Calculated properties

We ran Stillinger-Weber (force field) on rhombohedral ordered Cd<sub>0.2</sub>Hg<sub>0.6</sub>Zn<sub>0.2</sub>Se (R3m) and found that its elastic tensor component C<sub>44</sub> is 18.20 GPa, its VRH Poisson's ratio is 0.322, its longitudinal acoustic velocity (polycrystalline average) is 3.408 km s⁻¹, its aggregate shear-wave velocity V<sub>S</sub> is 1.745 km s⁻¹ and its Debye temperature from elastic constants is 194.3 K.

We ran PET-OMAD-S+D3(BJ) (machine-learned potential) on tetragonal Al<sub>6</sub>P<sub>2</sub>As<sub>3</sub>Sb (P-4m2) and found that its elastic tensor component C<sub>44</sub> is 47.36 GPa, its VRH Poisson's ratio is 0.296, its empirically predicted hardness H<sub>V</sub> is 5.259 GPa, its longitudinal acoustic velocity (polycrystalline average) is 5.827 km s⁻¹, its aggregate shear-wave velocity V<sub>S</sub> is 3.138 km s⁻¹ and its Debye temperature from elastic constants is 370.5 K.

When Hf2ZrNbN4 (P3m1) is calculated with MACE-MPA-0 (machine-learned potential), the elastic tensor component C<sub>44</sub> is 142.5 GPa, the VRH Poisson's ratio is 0.265, the longitudinal acoustic velocity (polycrystalline average) is 6.831 km s⁻¹, the aggregate shear-wave velocity V<sub>S</sub> is 3.864 km s⁻¹ and the Debye temperature from elastic constants is 566.5 K.

When In2AlPSb2 (P3m1) is calculated with PET-OMat-S (machine-learned potential), the elastic tensor component C<sub>44</sub> is 20.36 GPa, the VRH Poisson's ratio is 0.279, the empirically predicted hardness H<sub>V</sub> is 3.510 GPa, the longitudinal acoustic velocity (polycrystalline average) is 3.993 km s⁻¹, the aggregate shear-wave velocity V<sub>S</sub> is 2.209 km s⁻¹ and the Debye temperature from elastic constants is 233.6 K.